Calculated properties

Compound & Space group & Method & Remark & ΔH$_f$ [eV atom⁻¹] \\
\hline
CaPb2Br6 & R-3m & rVV10 & - & -1.56 \\
cobalt nickel tantalum silicide Co$_6$NiTa$_2$Si$_2$ & P3m1 & DFT-r2SCAN & - & -0.11 \\
BaBi2Sc2S7 & R32 & DFT-PBEsol & - & -1.08 \\
calcium ruthenium iron phosphide CaRuFeP$_2$ & I$\bar{4}$m2 & DFT-HSE06 & doubtful: it includes the strain energy of another functional's geometry & -0.68 \\
hafnium titanium germanide HfTiGe & P4/nmm & DFT (LDA) & doubtful: it includes the strain energy of another functional's geometry & -0.75 \\
PtMo2Se4Te2 & P3m1 & DFT-HSE06 & doubtful: it includes the strain energy of another functional's geometry & -0.31 \\
Ca$_2$Zn$_4$AlGa$_3$ intermetallic & C222 & DFT-PBEsol & - & -0.33 \\
copper scandium aluminum oxide CuSc$_2$AlO$_5$ & P3m1 & RPA@r2SCAN & - & -2.80 \\